PBEsol predicts that the band of the Si-N stretch of NH bonded to two Si (mixed with the Si-F stretch of F bonded to Si; one mode per cell) on amorphous Si3N4 with 4.3 F and 4.3 NH per nm² (1.2 nm² cell) (remark: not checked against measurements; one small patch, and a learned potential made the glass) has an absolute IR intensity A per cell (E-field perpendicular to the surface) of 3.1 km/mol.

PBEsol gives the band of the skeletal bend at C bonded to O and Ru (mixed with the skeletal bend at Ru bonded to six C and O; the higher in wavenumber of 2 such; one mode per cell) at the reacting site after the step Ru(chd)(CO)3 → Ru(chd)(CO)2* + CO (chd = 1,3-cyclohexadiene) on hydroxyl-terminated α-Al2O3(0001) (15.3 μ-OH/nm²) (simulation cell of 1.4 nm²) (remark: not checked against measurements; the product may have lower forms; less sure, as it couples to atoms that were held) an absolute IR intensity A per cell (E-field perpendicular to the surface) of 0.2 km/mol.